DFT results

We ran r2SCAN+rVV10 with PBEsol's Born charges and ε∞ on TiO2:Al (rutile, 2 Al_Ti + 1 V_O in 8 f.u.) (most stable configuration found, (001)-oriented film, +1% in-plane biaxial strain, Cm symmetry, axes of the ideal rutile cell, a ≤ b, monodomain, fixed strain, 0 K) (remark: this method missed its lab check; undoped rutile TiO2 comes out much too soft) and found that its mean static permittivity is 42.4, its static permittivity normal to the film is 70.2, its static permittivity along a is 28.5, its static permittivity along b is 28.5 and its static permittivity along c is 70.3.

When the gas-phase reaction HfCl4 + Si(NH2)(OSiH3)3 → Hf(NHSi(OSiH3)3)Cl3 + HCl (second reactant: a molecular model of an amino group on oxide; surface modeled: silicon oxynitride) is calculated with ωB97X-D3(BJ), the Hf-Cl distance (reacting bond in the first reactant) is 2.31 Å, the Hf-Cl Mayer bond order (reacting bond in the first reactant) is 1.17, the Hirshfeld charge on the Hf in the first reactant is 0.66 e, the H-N distance (reacting bond in the second reactant) is 1.01 Å and the H-N Mayer bond order (reacting bond in the second reactant) is 0.93.